Calculated properties

- Fe<sub>4</sub>Ni in R-3m: EAM (force field) (remark: without LO-TO splitting) top optical phonon 424 cm⁻¹
- Mg<sub>3</sub>Sc<sub>4</sub>Hf in P4/mmm, neutral scandium vacancy (next to 8 Mg and 4 Sc), 32-atom cell: DFT (PBEsol) density of states within about 0.4 eV of the Fermi level 1.165 states/eV per atom
- MnFe<sub>2</sub>Pd<sub>4</sub>Ni<sub>5</sub> in P4/mmm, zinc replacing manganese, 1 in 4: DFT (PBEsol) density of states within about 0.4 eV of the Fermi level 0.897 states/eV per atom, spin polarisation near the Fermi level -38.72 %, net spin moment of the cell 51.26 μB, largest spin moment on one atom 3.233 μB
- Ta<sub>15</sub>Nb in Cmmm, titanium replacing tantalum (site 2 of 7), 1 in 45: vdW-DF2 density of states within about 0.4 eV of the Fermi level 1.382 states/eV per atom
- ZrCoSi in Pnma, (001) surface, 7.0 Å film: DFT-LDA calculated band gap 0.00 eV
- FePt<sub>2</sub>(10-10) slab in P6<sub>3</sub>/mmc, 14.9 Å film: HSEsol calculated band gap 0.00 eV
- open-framework silicon (Si24) in Cmcm, zinc on a lattice site (site 1 of 3), 1 in 60: DFT (PBEsol) (remark: doubtful: the moment doesn't fit the electron count, so bands are partly filled on this k-mesh) net spin moment of the cell 0.792 μB, largest spin moment on one atom 0.120 μB
- Y<sub>5</sub>Sc<sub>3</sub>As<sub>8</sub> in R-3m, neutral scandium-on-yttrium antisite defect (site 2 of 3), 32-atom cell: HSE06 hybrid DFT calculated gap between filled and empty levels 0.000 eV
- NiCu<sub>5</sub>Al<sub>4</sub> in P3m1, tin replacing aluminum (site 1 of 4), 8.33% Sn: HSE12s spin polarisation near the Fermi level -3.84 %, largest spin moment on one atom 1.391 μB
- Sr2MgSb2 in Cmc21: PET-MAD-S 1.6+D3(BJ) (machine-learned potential) bulk modulus 33 GPa
- Hf<sub>2</sub>TiC<sub>3</sub> in P-3m1, neutral hafnium-on-titanium antisite defect, 48-atom cell: r²SCAN+rVV10 density of states within about 0.4 eV of the Fermi level 0.137 states/eV per atom
- rock-salt HfC in Fm-3m: WC density of states within about 0.4 eV of the Fermi level 0.147 states/eV per atom